DFT results

[HSE06] Cd2InTaN4 (I-4): net spin moment = 0.00 μB/atom
[HSE06] Zn3Al3N5 (R3m): net spin moment = 0.00 μB/atom